{"formula": "LuInO3", "sg": "P63cm", "case": "start: r²SCAN", "xc": "GW (G0W0@r2SCAN)", "calculated energy band gap [eV]": 3.76}
{"formula": "Ti6Ga2O", "sg": "Fm-3m", "xc": "DFT (r2SCAN)", "calculated energy band gap [eV]": 0.13}
{"formula": "Co2SbTe", "sg": "P-6m2", "xc": "r2SCAN+rVV10", "calculated energy band gap [eV]": 0.00}
{"formula": "Ag4SiO4 (silver orthosilicate)", "sg": "P42/n", "xc": "hybrid DFT (HSE06)", "calculated energy band gap [eV]": 1.85}
{"formula": "CaY2Se4", "sg": "P2/m", "xc": "DFT (r2SCAN)", "calculated energy band gap [eV]": 1.55}
{"formula": "ZnFeB4C16N16", "sg": "P-3m1", "xc": "r2SCAN+rVV10", "calculated energy band gap [eV]": 3.30}
{"formula": "Na4CuO3", "sg": "Cc", "xc": "hybrid DFT (HSE06)", "calculated energy band gap [eV]": 2.75}
{"formula": "rhombohedral cadmium metastannate", "xc": "hybrid DFT (HSE06)", "calculated energy band gap [eV]": 2.84, "expt.": "band gap = 3.07 eV (ilmenite)"}
{"formula": "AgCuGa2Se4", "sg": "I-4", "xc": "DFT (r2SCAN)", "calculated energy band gap [eV]": 0.55}
{"formula": "GeSeS", "sg": "I212121", "xc": "hybrid DFT (HSE06)", "calculated energy band gap [eV]": 2.90}
{"formula": "Mg3Hg12RuSe16", "sg": "Cm", "xc": "r2SCAN+rVV10", "calculated energy band gap [eV]": 0.00}
{"formula": "Ba2Ni2Ga", "sg": "R-3m", "xc": "vdW-DF-cx", "calculated energy band gap [eV]": 0.00}